Calculated properties

a-In-Zn-O (cation ratio In:Zn = 2:1), In atom (bonded to 5 O at 2.04 to 2.17 Å) (the higher in coupling of 2 such), quenched sample no. 6, free of defects
functional: HSE06 on r2SCAN geometries
remark: such values missed their lab check, which had only other elements; a learned potential made the glass
quadrupole coupling C_Q of ¹¹⁵In: 125 MHz